At the PBE+D3(BJ) level, the (11-20) surface of MgSnN2 [R3m] (3.4 Å film) shows an ionisation energy of 5.35 eV.
According to HSE, In2NP (11-20) [P3m1] (film 3.9 angstroms in thickness) has an ionisation energy of 5.93 eV.
According to HSE, a sheet of In2SeS [R3m] (3 layers) (remark: doubtful) has an ionisation energy of 6.25 eV.
At the HSE06@PBE level, the (110) surface of HfSiO4 [I41/amd] (7.0 Å film) shows an ionisation energy of 9.15 eV.